* O6PtSrW (space group P312), in the unit cell of BaPtWO6: r²SCAN calculated electronic band gap 2.18 eV
* PbFCl-type FISr: revM11 calculated electronic band gap 10.06 eV